Relaxed structures from a DFT study of the gas-phase protolysis InClI2 + HI → InI3 + HCl

They can include metastable forms and fragments. Learned potentials proposed many of the starting structures.

The reactants' complex (1 Cl, 1 H, 3 I and 1 In atoms, singlet), relaxed in ωB97X-D3(BJ):
6
pbc="F F F"
In -0.125 0.265 -0.85
Cl -0.104 2.427 -0.006
I -2.453 -0.903 -0.985
I 1.868 -0.495 -2.357
I 0.962 -0.979 1.619
H -0.148 -0.314 2.578
